First-principles data

Compound, Symmetry, Case, Functional, Substitutional energy [eV]
CaNi6As4, P-6m2, "Zn_Ni (11-fold site), 1 out of 18", PET-OMat-S (machine-learned potential), 0.69